Formula  Functional  Remark  Activation energy for adatom hopping in the second easiest direction [eV]
single Pb adatom on clean NiSi(010) (Pnma setting with b as the shortest axis)  RPBE  the same calculation in r2SCAN+rVV10 missed its lab check on barriers; probably depends on the cell's size; the thin slab distorts; the surface is metastable, as it has a lower form  0.570